With r2SCAN, we obtain for Sr₃TeO₆ (R-3, No. 148) an elastic constant (C11) of 188 GPa, an elastic constant (C12) of 81.7 GPa, an elastic constant (C13) of 61.7 GPa, an elastic constant (C33) of 171 GPa, an elastic constant (C44) of 36.7 GPa and an elastic constant (C14) of -21.9 GPa.